Computed values

Si(100) 2×1 with both atoms of every dimer bearing one F, etch step (*Si)2(*SiF)Si• + CCl4(g) → (*Si)2(*SiF)SiCl + CCl3(g) (the dangling bond taking Cl from CCl4), periodic surface cell, 1.18 nm² in area by HSE06-D3(BJ)//r2SCAN+rVV10 (remark: this method missed its lab check on barriers; no saddle was found; semilocal DFT tends to lower or remove radicals' barriers; the barrier from the intact adsorbed state is unknown) => overall activation barrier including product desorption (maximum energy increase from any state to a subsequent one) 0.24 eV